First-principles data

With PBEsol ΔSCF on r²SCAN+rVV10 geometries, we obtain for an N atom (in a molecule with no bond to the surface; bonded to 2 C and Hf; one of 4 alike) of intact adsorbed Hf(NEtMe)4 on α-cristobalite SiO2(101) with 2.4 OSiMe3 and 2.4 OH per nm² (coverage 0.61 per nm²) (remark: its lab check passed, but had no case like this; one of several forms of this termination) a N 1s binding energy (referenced to the vacuum level of the adsorbate-free surface, calibrated to one measured line) of 402.27 eV.